LaGaBi₂O₆ in #146 / DFT (PBE) / E_f: -1.81 eV atom⁻¹
wurtzite BP, pressurized to 10 GPa / DFT (LDA) / relative volume change: -5.032 %
Y₂MnSe₄ in #227, fixed Y₂ZnSe₄ cell / DFT (PBE) / maximum spin magnetic moment on a single atom: 4.271 μ_B
CuPt-ordered InP₀.₅As₀.₅ in #160, under uniaxial strain of +1% in the [0001] direction, other dimensions fixed / PBE+D3(BJ) / wavenumber of the lowest-lying optical phonon at the Brillouin zone centre (negative if imaginary): 44.16 cm⁻¹